Calculated properties

When the (1 0 0) facet of Pt6Ag5 in #12 (d_slab = 14.7 Å) is calculated with DFT (r2SCAN), the average nearest-neighbour interatomic distance is 2.735 Å, the height difference between the highest and lowest nuclei in the film is 13.69 Å and the shortest interatomic contact is 2.655 Å.
We ran DFT (LDA) on a two-dimensional (2D) nanosheet of Sb2S3 in #11 (1 ML) and found that its electron effective mass m* is 0.15 m0.
When a Mo atom occupying a Ta lattice site (Mo(Ta)) (site 2 of 2) in ordered Ta0.5Nb0.5P in #5 (on 1 of 9 sublattice sites) is calculated with DFT (r2SCAN), the unit-cell parameter a is 4.699 Å, the unit cell dimension b is 11.42 Å, the lattice constant c is 7.430 Å, the average distance from the impurity site to the 6 nearest atoms is 2.507 Å and the atomic volume change ΔΩ/Ω0 is -0.606 %.
We ran r²SCAN+SOC on Ta substituting for Ti (site 3 of 3) in HfNbTi3C5 in R3m (1 in 12) (remark: doubtful: it includes the strain energy of another functional's geometry) and found that its substitution energy is 0.30 eV.
When a Mo atom occupying a Mg lattice site (Mo(Mg)) in MgVO3 in #63 (16.7% Mo doping) is calculated with PBEsol+SOC, the total spin magnetic moment of the cell is 7.995 μ_B, the maximum atom-resolved spin moment is 1.828 μ_B and the maximum absolute m_orb over all atomic sites is 0.029 μ_B.
We ran DFT (r2SCAN) on Ni substituting for Cu in LaCu2Sb2Se2O4 in Fmmm (1 in 6) and found that its DOS within ~0.4 eV of EF is 0.271 states/eV per atom, its spin polarization near the Fermi level is -6.33 %, its total spin magnetic moment of the cell is 1.188 μ_B and its maximum atom-resolved spin moment is 0.935 μ_B.
We ran MACE-MPA-0 (machine-learned potential) on CoNi2Ga6 in #164 and found that its elastic constant C44 is 30.32 GPa, its Poisson's ratio (Hill) is 0.347, its polycrystalline P-wave velocity is 4.443 km s⁻¹, its polycrystalline transverse sound velocity is 2.150 km s⁻¹ and its ΘD (elastic) is 289.0 K.
We ran TPSS on Mg8Al15Ge in #5 and found that its DOS within ~0.4 eV of EF is 0.431 states/eV per atom.
We ran DFT (PBEsol) on the (111) surface of CoCu2 in Fm-3m (9.4 Å film) and found that its E_vac − EF is 4.96 eV.
We ran hybrid DFT (HSE06) on a Zn atom occupying a Li lattice site (Zn(Li)) in LiMnO2 in #70 (on 1 of 8 sublattice sites) and found that its unit-cell parameter a is 8.064 Å, its unit cell dimension b is 8.081 Å, its lattice constant c is 9.219 Å, its average distance from the impurity site to the 6 nearest atoms is 2.133 Å and its atomic volume change ΔΩ/Ω0 is 1.987 %.
We ran HISS on the (1 0 0) facet of LaPdMnGe2 in #119 (d_slab = 8.5 Å) and found that its net magnetization is 0.84 Bohr magnetons per atom.
We ran hybrid DFT (HSE06) on Hf3N4 in #166 and found that its ΔHf is -1.65 eV/atom.
We ran MS-PBEl on W substituting for Mo in Mo6BiSe8 in R-3 (1 in 12) (remark: doubtful: the cells may differ in a second way, such as a distortion that only some of them made, so their differences needn't come from the stated change) and found that its DOS within ~0.4 eV of EF is 0.377 states/eV per atom.
When a (100)-cut slab of IrSn4 (~13 Å thick, outermost Sn replaced by Pb) is calculated with MVS, the E_vac − EF is 3.99 eV.
We ran r²SCAN+D3(BJ) on a neutral missing Pt atom (v(Pt)) (site 1 of 5) in ordered PtSe1.6Te0.4 in #156 (relative to the pure elements, supercell of 45 atoms) and found that its formation energy E_f is 2.96 eV.
When an Ir atom occupying a Pt lattice site (Ir(Pt)) in Mg2Sc3Pt3 in #193 (on 1 of 12 sublattice sites) is calculated with DFT (PBEsol), the substitution energy is 0.77 eV.